Computed values

Sr4Pd8Bi3Sb (Fmm2), -3% (010) biaxial strain; r2SCAN; density of states within about 0.4 eV of the Fermi level: 0.446 states/eV per atom; energy relative to the unstrained cell: 13.45 meV/atom; mean in-plane stress, positive in tension: -2.961 GPa
ordered Sr2Au3Al0.5Ga0.5 (Fmm2); N12; density of states within about 0.4 eV of the Fermi level: 0.518 states/eV per atom
PdAg2Cu3Sn6 (P3m1), +1% strain applied along the [0001] axis; r2SCAN; density of states within about 0.4 eV of the Fermi level: 0.348 states/eV per atom; energy relative to the unstrained cell: 0.617 meV/atom; uniaxial stress, positive in tension: 1.091 GPa
ordered Pt2AuSe1.5S1.5 (P3m1); LAK; density of states within about 0.4 eV of the Fermi level: 0.260 states/eV per atom
Mg4Cd2STe5 (P3m1); optB88-vdW; density of states within about 0.4 eV of the Fermi level: 0.180 states/eV per atom
La4FeCuCo2Ge8 (Cm), -1.5% (001) biaxial strain; PBEsol; density of states within about 0.4 eV of the Fermi level: 0.567 states/eV per atom; energy relative to the unstrained cell: 4.277 meV/atom; mean in-plane stress, positive in tension: -2.513 GPa
Pt3TiTeSe7 (P3m1), P = 1 GPa; r²SCAN+rVV10; density of states within about 0.4 eV of the Fermi level: 0.326 states/eV per atom
Sr2Mg2ZnGa3Si4 (Cm); PBEsol; density of states within about 0.4 eV of the Fermi level: 0.255 states/eV per atom
Sr5Ga5Sn (P-6m2); WC; density of states within about 0.4 eV of the Fermi level: 0.382 states/eV per atom
Ge3Sn8C (P3m1); r²SCAN+rVV10; density of states within about 0.4 eV of the Fermi level: 0.146 states/eV per atom
VFe2C (Pna2_1); PBEsol; density of states within about 0.4 eV of the Fermi level: 0.973 states/eV per atom; spin polarisation near the Fermi level: -14.58 %; largest spin moment on one atom: 0.696 μB
BaPdRhGe2 (F222), P = 1.5 GPa; SCAN; density of states within about 0.4 eV of the Fermi level: 0.529 states/eV per atom